- Mg7In (Fm-3m): PBEsol (remark: without LO-TO splitting) ω_max(Γ) 255 cm^-1
- potassium cerium iron oxide (KCe2FeO6) (No. 148): r2SCAN (remark: without LO-TO splitting) ω_max(Γ) 591 cm^-1
- AlGeTe3 (P-31m), on the lattice of AlSiTe3: rVV10 (remark: without LO-TO splitting) ω_max(Γ) 275 cm^-1
- Zn-Ga compound ZnGa7 (No. 225): HSE06 (remark: without LO-TO splitting) ω_max(Γ) 161 cm^-1